[r²SCAN] hydrogen interstitial in a-SnO2, -1 charge state, OH with O bonded to Sn×2 (2.10/2.11 Å), d(H···O) = 1.72 Å to the next O (remark: a learned potential made the glass; this method's wavenumbers just missed their lab check): O-H stretching mode frequency (harmonic) = 3132 cm-1, d(O–H) = 0.995 Å, q_Bader(H) = 0.63 e
[r²SCAN] H at an interstitial site in amorphous Sn-Zn oxide (Sn:Zn = 1:1 at. ratio), +1 charge state, OH with O bonded to Sn×2 (2.02/2.10 Å), d(H···O) = 1.55 Å to the next O (remark: a learned potential made the glass; this method's wavenumbers just missed their lab check): O-H stretching mode frequency (harmonic) = 2765 cm-1, d(O–H) = 1.013 Å, q_Bader(H) = 0.65 e
[r²SCAN] interstitial H in amorphous In-Ti oxide (In:Ti = 5:1), charge +1, as a hydroxyl whose O is bonded to In at 2.11 Å, In at 2.17 Å, In at 2.28 Å, with the next O 1.54 Å from H (remark: a learned potential made the glass; this method's wavenumbers just missed their lab check): O-H stretching mode frequency (harmonic) = 2844 cm-1, d(O–H) = 1.008 Å, q_Bader(H) = 0.63 e
[r²SCAN] H at an interstitial site in amorphous In-Sn oxide (In:Sn = 1:1 at. ratio), +1 charge state, Sn–OH–In hydroxyl, d(Sn–O) = 2.10 Å, d(In–O) = 2.16 Å, d(H···O) = 1.93 Å to the next O (remark: a learned potential made the glass; this method's wavenumbers just missed their lab check): O-H stretching mode frequency (harmonic) = 3502 cm-1, d(O–H) = 0.976 Å, q_Bader(H) = 0.61 e
[r²SCAN] H interstitial in amorphous In-Hf-Zn-O (In:Hf:Zn = 3:1:2), -1 charge state, Hf–OH–In hydroxyl, d(Hf–O) = 2.22 Å, d(In–O) = 2.24 Å, d(H···O) = 2.29 Å to the next O (remark: a learned potential made the glass; this method's wavenumbers just missed their lab check): O-H stretching mode frequency (harmonic) = 3675 cm-1, d(O–H) = 0.970 Å, q_Bader(H) = 0.58 e